Computed values

Q: What does HISS give for Si dangling bond with two Si and one O back bonds near the Si(001)/HfSiO$_{4}$ interface (0.6 Å into the Si from interface 2, the lower (001) face of Si against HfSiO4, total charge 0, reaction: Si-H + H2O → Si-OH + H2) (remark: one path at one site in one model; not checked against measurements)?
A: The E$_{a}$ (forward) is 1.72 eV, the E$_{TS}$ − E$_{FS}$ is 1.44 eV and the reaction energy, ΔE is 0.27 eV.

Task: estimate the HSE06 result for a carbon dangling bond back-bonded to three silicon atoms near the interface of SiO$_{2}$ on the polar basal faces of 4H-SiC (model #3) (0.8 Å into the 4H-SiC from interface 2, the C face, (000-1), of 4H-SiC against SiO2, total charge 0, reaction: C-H → bare C + H on a nearby anion) (remark: one path at one site in one model; this method missed its lab check).
Answer: E$_{a}$ (forward) 2.99 eV

Task: estimate the HISS result for a near-interface dangling-bond defect on a Si atom bonded to three O atoms, in SiO$_{2}$ on (001) silicon (model 3) (3.6 Å into the amorphous SiO2 from interface 2, total charge 0, reaction: Si-H + HCl → Si-Cl + H2) (remark: one path at one site in one model; not checked against measurements).
Answer: E$_{a}$ (forward) 1.85 eV, E$_{TS}$ − E$_{FS}$ 2.25 eV and reaction energy, ΔE -0.40 eV

Task: estimate the HSE06 result for a normal Si-O bond near the interface of a-SiO$_{2}$ on beta-Ga$_{2}$O$_{3}$(-201) (1.7 Å into the amorphous SiO2 from interface 1, total charge 0, reaction: Si-O + a free H atom → Si• + H-O) (remark: one path at one site in one model; the bonds that change differ from those named; an end point may not be fully relaxed; a higher saddle may be missing; more than one step, with one saddle converged; the path dips below its start; the reactants have a lower arrangement; not checked against measurements).
Answer: E$_{a}$ (forward) 0.79 eV